First-principles data

G₀W₀@PBEsol predicts that Fe8 Mn1 Rh3 (space group #47) (start: PBEsol) has a lifetime of electrons at 2 eV by G0W0 from PBEsol of 3.1 fs, an inelastic mean free path of electrons at 2 eV by G0W0 from PBEsol of 0.8 nm, a lifetime of holes at 2 eV by G0W0 from PBEsol of 3.2 fs, an inelastic mean free path of holes at 2 eV by G0W0 from PBEsol of 0.6 nm, an inelastic mean free path of electrons at 5 eV by G0W0 from PBEsol of 1.1 nm and a ratio of majority to minority electrons' paths at 2 eV by G0W0 from PBEsol of 27.4.
G₀W₀@PBEsol gives C5 Re2 W4 (space group #160) (start: PBEsol) a lifetime of electrons at 2 eV by G0W0 from PBEsol of 9.6 fs, an inelastic mean free path of electrons at 2 eV by G0W0 from PBEsol of 4.9 nm, a lifetime of holes at 2 eV by G0W0 from PBEsol of 11.3 fs, an inelastic mean free path of holes at 2 eV by G0W0 from PBEsol of 2.8 nm and an inelastic mean free path of electrons at 5 eV by G0W0 from PBEsol of 0.9 nm.